Task: estimate the RPBE on r2SCAN geometries result for Mn dissolved in Hf (P6_3/mmc, No. 194) (remark: the same calculation in r2SCAN missed its lab check on differences between solutes).
Answer: equilibrium vacancy-mechanism diffusion activation energy Q, measured from its lowest-energy site 3.11 eV

Task: estimate the PBEsol on r2SCAN geometries result for Cr dissolved in W (Pm-3n, No. 223) (remark: the same calculation in r2SCAN missed its lab check on differences between solutes).
Answer: equilibrium vacancy-mechanism diffusion activation energy Q, measured from its lowest-energy site 6.47 eV